At the rev-vdW-DF2 level, N2 adsorbed on Rh(111) precovered with 11.9 F per nm² (1.01 nm² cell) shows a shortest bond from adsorbate N to surface Rh of 2.01 Å and a N-N bond length within the adsorbate of 1.10 Å.